According to PBEsol, MnFeNi2 (Pmmm) (+3% uniaxial strain along [001], other dimensions held) (remark: not the ground state) has a density of states N(E) averaged over approximately EF ± 0.2 eV of 1.296 states/eV per atom, an average Fermi velocity of 2.290 10⁵ m/s, a spin polarisation of the electronic states near the Fermi level of 34.87 %, a maximum local spin moment of 2.404 μB, an elastic strain energy of 10.22 meV per atom and a σ (uniaxial, tension positive) of 9.256 GPa. According to WC, NbRuCoGa (F-43m, #216) (constrained to the NbRuCoAl lattice) has a density of states N(E) averaged over approximately EF ± 0.2 eV of 0.549 states/eV per atom, an average Fermi velocity of 2.586 10⁵ m/s, a spin polarisation of the electronic states near the Fermi level of 79.01 % and a maximum local spin moment of 0.833 μB.